Compound, Space group, Case, Method, Remark, Result
adsorbate-free Ru(0001), -, "band of the twist of CH2 bonded to C and three Ru (mixed with the wag of CH2 bonded to C and three Ru; one mode per cell) at the reacting site before the step Et* + H* → C2H6 (earlier: C2H6 dissociates at a bond to H), 1.0 nm² per periodic cell", rev-vdW-DF2, not checked against measurements, "infrared intensity I_⊥ (per cell, field perpendicular to the surface plane) 0.5 km/mol"
fluorosilicate glass (SiOF) with 7% F (modelled as Si36F8O68), -, "reaction Si-F + H2O → Si-OH + HF of one molecule with one Si-F bond, at one 1.58 Å bond picked as typical, with the attacked Si bonded to F at 1.58, O at 1.60, O at 1.61 and O at 1.61 Å, and the leaving F to 1 Si, in the product", r2SCAN+rVV10, the glass is a bond-switching model, Bader charge on Si at the site of attack 3.26 e; atoms-in-molecules (AIM) net charge of the molecule's oxygen -1.48 e
"amorphous mixed oxide of indium, gallium and zinc in the atomic proportions 3:2:1", -, "24 Ga atoms, quenched structure 1, no defects", DFT-r2SCAN, not checked against measurements; a learned potential made the glass, "average initial-state Ga 1s binding energy shift of the 16 atoms coordinated by 4 O, relative to the average over all Ga atoms 0.05 eV; average initial-state Ga 1s binding energy shift of the 8 atoms coordinated by 5 O, relative to the average over all Ga atoms -0.11 eV"
gas-phase dissociative ionization e⁻ + GaMe(OH) → GaMe⁺ + OH + 2 e⁻, -, -, PBE0-D3(BJ)//ωB97X-D3(BJ), not checked against measurements, "E_th (thermochemical, 0 K) 10.61 eV"
clean copper (111) surface, -, "reaction [C6H6N]* + Hf(OiPr)4 → OiPr* + [C6H6N]Hf(OiPr)3 (Hf(OiPr)4 = tetraisopropoxohafnium) at a full inhibitor layer of aniline (bound by aniline → C6H6N* + ½ H2; 5.4 per nm²), in-plane cell area 1.48 nm²", rev-vdW-DF2//r2SCAN+rVV10, "not checked against measurements; a surface atom is drawn up, over an unknown barrier; an inhibitor lifts off the surface, over an unknown barrier; an unconfirmed saddle", E_TS − E(separated reactants) 1.08 eV; activation energy E_a referenced to the adsorbed state 1.81 eV
hydroxylated monoclinic ZrO₂(1̄11) with 4.5 bridging OH nm⁻², -, "tricarbonyl(trimethylenemethane)ruthenium adsorbed on a full inhibitor layer of trimethoxy(propyl)silane (bound by Si(nPr)(OMe)3 + H* → SiC5H13O2* + CH4O; 2.3 per nm²), less one molecule per cell,, in-plane cell area 1.33 nm²", transition-state theory on rev-vdW-DF2//r2SCAN+rVV10, not checked against measurements; with estimated vibrations, Arrhenius activation energy of molecular desorption at 250 °C 0.82 eV; base-10 logarithm of the rate constant for desorption of the intact molecule in s⁻¹ at 150 °C 7.0; base-10 logarithm of the rate constant for desorption of the intact molecule in s⁻¹ at 250 °C 8.9; base-10 logarithm of the rate constant for desorption of the intact molecule in s⁻¹ at 350 °C 10.2
Ir(CH₂CHCH₂)(CO)* → Ir(CH₂CHCH₂)* + CO* on Ir(111), -, -, rev-vdW-DF2, this method missed its lab check, "forward barrier E_a,fwd, referenced to the adsorbed reactant 0.22 eV"
gaseous Ni(C2Me2)(CO)2, -, name: (2-butyne)dicarbonylnickel, PBE0-D3(BJ)//ωB97X-D3(BJ), not checked against measurements; the double hybrid and the other functionals disagree, vertical ionization potential 7.74 eV; first adiabatic ionization energy 7.22 eV
Al substituting for In near the a-Al₂O₃/a-In₃GaZn₂O₈ interface, -, 2.3 Å from interface 1 on the amorphous In₃GaZn₂O₈ side, DFT-r2SCAN, one site in one model; shallow levels aren't counted, equilibrium charge state for E_F = E_VBM of a-In₃GaZn₂O₈ 1 e; stable charge state at the CBM of amorphous In₃GaZn₂O₈ 0.00 e
the second transition state in the aqueous cleavage of the Si-F bond of Si(SiH3)3-F (a cluster model of silicon after a halogen's etch) by water (helped by HF), -, "3 further explicit waters, etchant at 1 mol/L, associative path; at this point: Si-F breaks and H transfer", B3LYP-D4/C-PCM, -, Si–F distance to the leaving group 2.173 Å; modulus of the imaginary frequency ω_i 385 cm⁻¹
gas-phase dissociative ionization e⁻ + InMe(hfac) → InMe⁺ + hfac + 2 e⁻, -, hfac: hexafluoroacetylacetonato, PBE0-D3(BJ)//ωB97X-D3(BJ), not checked against measurements, "E_th (thermochemical, 0 K) 10.02 eV"
β-trisilicon tetranitride, -, "Ge on the N site (Ge(N)), N sublattice position coordinated by 3 Si atoms, mean separation 1.74 Å, total spin magnetization 1 μB (charge state 0), 0 μB (charge state -1), metastable state of the 0 defect", DFT-HSE06, one charge is never the lowest (negative U); it has rearranged away from the named sites, mass-weighted displacement ΔQ between charge states 0 and -1 6.66 amu^½ Å; ΔR_max between charge states 0 and -1 0.73 Å
gaseous MoBr(CO)2⁺, -, "triplet, cation of: bromodicarbonylmolybdenum", r2SCAN-D4//ωB97X-D3(BJ), a ground state's spin is unsure, electronic energy of the S = 2 state relative to the S = 1 state 0.39 eV
ZB gallium monoarsenide, -, "B on the Ga site (B(Ga)), neutral, defect concentration 1 × 10²⁰ cm⁻³", r2SCAN + T-matrix and Boltzmann transport, this method missed its lab check, phonon heat conductivity at a temperature of 200 K 44.8 W/(m K); phonon heat conductivity at a temperature of 400 K 23.6 W/(m K); phonon heat conductivity at a temperature of 600 K 15.8 W/(m K)
H interstitial in amorphous In-Ga-Zn-O (In:Ga:Zn = 2:2:1), -, "structure 4, 168 atoms per cell", HISS + transition-state theory with r2SCAN prefactors, "a learned potential made the glass; the activation energy is too high, to judge by measurements", log₁₀(D / cm² s⁻¹) in charge state +1 at 100 °C -20.3; log₁₀(D / cm² s⁻¹) in charge state +1 at 200 °C -16.3; log₁₀(D / cm² s⁻¹) in charge state +1 at 300 °C -13.7; log₁₀(D / cm² s⁻¹) in charge state +1 at 400 °C -11.8
Ti3B4, Immm, -, RPBE + Boltzmann transport, the same calculation in r2SCAN missed its lab check, "phonon-limited electrical resistivity along a at 673 K 25.6 μΩ cm; ρ_b(673 K), phonon-limited 52.2 μΩ cm; c-axis phonon-limited resistivity at 673 K 56.0 μΩ cm; average electrical resistivity over crystal directions at 673 K, phonon scattering only 39.5 μΩ cm"